Simulation summary

| Compound | Space group | Case | Functional | Remark | Result | experimental value |
|---|---|---|---|---|---|---|
| PtGeO2 | P4mm | - | rev-vdW-DF2 | doubtful | hole mass (harmonic mean over directions) 1.249 m_e | - |
| Ti₂PtCo | P4/mmm, no. 123 | - | SCAN | - | density of states within about 0.2 eV of the Fermi level 1.189 states/eV per atom | - |
| KF | Fm-3m | +2% uniaxial strain along [001], other dimensions held | GGA-PBEsol | - | static dielectric constant 6.5 | unstrained KF (Fm-3m): static permittivity 5.5 (table mostly at 300 K) |
| CaTaPd₄P₄ | C2/m, no. 12 | - | GGA-PBE | - | volume 16.8 Å³/atom | - |
| scandium tantalate (ScTaO₄) | Pnc2, no. 30 | - | GGA-PBEsol | - | bulk modulus 181 GPa | - |
| TiRuNbN₃ | P3m1, no. 156 | - | BLYP | - | calculated band gap 0.00 eV | - |
| corundum-type indium oxide | R3̄c, no. 167 | -1.5% biaxial strain in the (0001) plane | GGA-PBE | - | mean electron effective mass 0.16 m_e | unstrained In2O3 (Ia-3): electron mass 0.3 m_e (crystalline) |
| Mn₂AuZn | P4/mmm, no. 123 | - | WC | not the ground state; doubtful: it includes the strain energy of another functional's geometry | formation energy 0.07 eV/atom | - |
| AgBaLaTeO₆ | F4̄3m, no. 216 | - | PBE+D3(BJ) | - | mean electron effective mass 0.38 m_e | - |
| In₅BN₆ | P3m1, no. 156 | - | PET-OMAD-S (machine-learned potential) | - | volume 14.0 Å³/atom | - |
| ZrMoRuAu | F-43m | at 2 GPa | PET-OMat-S (machine-learned potential) | - | volume 17.1 Å³/atom | - |
| Rb5NaSe3 | P-62m | - | HSE06@PBE | - | calculated band gap 1.92 eV | - |
| In₂GaAs₃ | P3m1, no. 156 | - | GGA-PBE | - | elastic constant C44 24.85 GPa; Poisson's ratio (Hill average) 0.273; Vickers hardness (empirical estimate) 4.150 GPa; longitudinal speed of sound in a polycrystal 4.100 km/s; transverse speed of sound in a polycrystal 2.292 km/s; elastic Debye temperature 251.0 K | - |
| MgInAlO₄ | R3m, no. 160 | at 1.5 GPa | mBJ | - | calculated band gap 4.68 eV | - |
| NaAgTaNbO₆ | R3, no. 146 | - | HSE06@PBE | - | calculated smallest direct gap 4.849 eV | - |
| MgTiS3 | Cm | - | GGA-PBEsol | - | volume 19.3 Å³/atom | - |
| MnFe₆Co | P4/mmm, no. 123 | - | PET-OMat-S (machine-learned potential) | - | lowest optical phonon at the zone centre (negative if imaginary) 169.2 cm⁻¹ | - |
| CaGa6 | Pm-3m | - | r²SCAN | - | volume 29.2 Å³/atom | - |
| ordered Ge₀.₅Sn₀.₅O₂ | P6₃mc, no. 186 | - | r²SCAN | - | formation energy -1.48 eV/atom | - |
| CaMg₂Bi₂ | P3̄m1, no. 164 | - | LDA (VWN) | - | mean electron effective mass 0.03 m_e | - |
| FeZn | Pm3̄m, no. 221 | - | GGA-PBEsol | - | volume 11.9 Å³/atom | - |
| TiIrO4 | Cmmm | +1.5% uniaxial strain along [001] | MACE-MPA-0 (machine-learned potential) | - | energy relative to the unstrained cell 1.847 meV/atom; uniaxial stress, positive in tension 3.603 GPa | - |
| W₈CoNiSi₂ | P422, no. 89 | -3% biaxial strain in the (001) plane | GGA-PBEsol | - | strain normal to the (001) plane 2.606 % | - |
| HfTi₂V₃N₆ | C2/m, no. 12 | -1% uniaxial strain along [001] | r²SCAN | - | volume 9.4 Å³/atom | - |
| VS2 | - | sheet | r²SCAN | doubtful: a missing or small moment may come from starting with too little spin, or none | density of states within about 0.2 eV of the Fermi level 0.774 states/eV per atom | - |
| NiCo₃Si₈ | Cmmm, no. 65 | +1.6% biaxial strain in the (010) plane | GGA-PBE | - | volume 13.1 Å³/atom | - |
| YInAlN3 | P3m1 | on the lattice of ScInAlN3 | AM05 | - | calculated smallest direct gap 1.697 eV | - |
| ordered Si₀.₅Ge₀.₅ | Pm, no. 6 | - | PET-OMat-S (machine-learned potential) | - | bulk modulus 72 GPa | - |
| cuprous oxide (Cu₂O) | Pn3̄m, no. 224 | +1.5% uniaxial strain along [001] | GW (G0W0@PBE) | - | calculated band gap 1.26 eV | unstrained Cu2O (Pn-3m): band gap 2.1 eV (298 K) |
| CuPtSb | F-43m | - | r²SCAN | - | calculated band gap 0.00 eV | - |
| hcp silver | P6₃/mmc, no. 194 | -1.2% biaxial strain in the (10-10) plane | PET-OMat-S (machine-learned potential) | without LO-TO splitting | highest zone-center phonon frequency 164 cm-1 | - |
| PbHfO₂ | R3m, no. 160 | - | GGA-PBEsol | - | density of states within about 0.2 eV of the Fermi level 0.357 states/eV per atom; mean Fermi velocity 5.786 10⁵ m/s | - |